| formula | case | theory | remark | energy difference between polarization states (up minus down) [J m⁻²] |
|---|---|---|---|---|
| W/o-Hf0.5Zr0.5O2/W stack in short circuit ((001)-oriented Pca2_1 film, (110)-oriented metal) | 8 cation planes thick, ordered alloy, bcc W strained to fit the film, abrupt single-domain model, polarization counted from cubic fluorite, with V in place of all the outermost cations and 1/2 O added for each outermost cation at its top interface | spin-polarized r2SCAN+rVV10 on geometries relaxed without spin | not checked against measurements; an energy is sensitive to spin | -0.73 |
| a shorted capacitor of polar (Pca21) Hf0.5Zr0.5O2 (001) between O-ended IrO2(100) electrodes | 8 cation planes thick, ordered alloy, rutile IrO2 strained to fit the film, abrupt single-domain model, polarization counted from cubic fluorite, with 1/2 O added and 1/2 H added for each outermost cation at its top interface | PBEsol with a finer k-mesh on r2SCAN+rVV10 geometries | not checked against measurements | -0.89 |
| ferroelectric orthorhombic (Pca2_1) Hf0.5Zr0.5O2(111) sandwiched between short-circuited Rh(111) electrodes | 6 cation planes thick, ordered alloy, fcc Rh strained to fit the film, abrupt single-domain model, polarization counted from cubic fluorite, with 1/2 F added for each outermost cation at its top interface | PBEsol on r2SCAN+rVV10 geometries | not checked against measurements | -0.14 |
| orthorhombic (Pca2_1) Hf0.5Zr0.5O2(001) ferroelectric capacitor with O-terminated RuO2(100) electrodes at zero bias | 8 cation planes thick, ordered alloy, rutile RuO2 strained to fit the film, abrupt single-domain model, polarization counted from cubic fluorite, with 1/2 O removed and 1/2 N added for each outermost cation at its top interface | PBEsol on r2SCAN+rVV10 geometries | not checked against measurements; an electrode reconstructed; an energy is sensitive to spin | 0.28 |
| Mo/o-Hf0.5Zr0.5O2/Mo stack in short circuit ((001)-oriented Pca2_1 film, (110)-oriented metal) | 8 cation planes thick, ordered alloy, bcc Mo strained to fit the film, abrupt single-domain model, polarization counted from cubic fluorite, with V in place of all the outermost cations and 1/2 O added for each outermost cation at its top interface | PBEsol on r2SCAN+rVV10 geometries | not checked against measurements | -0.73 |
| orthorhombic (Pca2_1) ZrO2(001) ferroelectric capacitor with Ti-terminated TiN(111) electrodes at zero bias | 8 cation planes thick, rock-salt TiN strained to fit the film, abrupt single-domain model, polarization counted from cubic fluorite, with 1/2 N added for each outermost cation at its top interface | spin-polarized r2SCAN+rVV10 on geometries relaxed without spin | not checked against measurements | -0.23 |
| tetragonal P4mm PbTiO3(001) ferroelectric capacitor with Rh(001) electrodes under short-circuit boundary conditions | 16 cation planes thick, ending in TiO2 below and PbO above, fcc Rh strained to fit the film, abrupt single-domain model | LDA on r2SCAN+rVV10 geometries | not checked against measurements | -0.27 |
| a shorted capacitor of tetragonal (P4mm) PbZr0.5Ti0.5O3 (001) between Ir-ended IrAl(001) electrodes | 16 cation planes thick, ending in (Zr,Ti)O2 below and PbO above, ordered alloy, CsCl-type IrAl strained to fit the film, abrupt single-domain model | RPBE on r2SCAN+rVV10 geometries | not checked against measurements; the electrode is strained by up to 5.7%; an energy is sensitive to the k-mesh | -1.81 |
| orthorhombic (Pca2_1) Hf0.5Zr0.5O2(001) ferroelectric capacitor with Ti-terminated TiN(111) electrodes at zero bias | 8 cation planes thick, ordered alloy, rock-salt TiN strained to fit the film, abrupt single-domain model, polarization counted from cubic fluorite, with Al in place of the metal of the electrode's first plane at its top interface | RPBE on r2SCAN+rVV10 geometries | not checked against measurements | 0.18 |